Computed values

Compound, Symmetry, Case, Functional, V/N [A^3/atom]
Cs2NaScCl6 double perovskite, Fm-3m, -1% biaxial strain in the (001) plane, mBEEF, 29.6
Cu3AgZn2Si2S8, C2, -, r²SCAN, 18.6